DFT results

Formula, Symmetry, System, Theory, Result
silver copper vanadium telluride (Ag₂CuVTe₄), P4̄2m, "(1 1 1) facet, outermost layer V, subsurface Te, from the bulk band edges", HSE06, ionization energy 4.47 eV
thallium titanium fluoride (Tl₂TiF₆), P3̄m1, "(011̄1) facet, outermost layer 2 F, subsurface F, from the bulk band edges", r2SCAN, E_vac − E_CBM 4.14 eV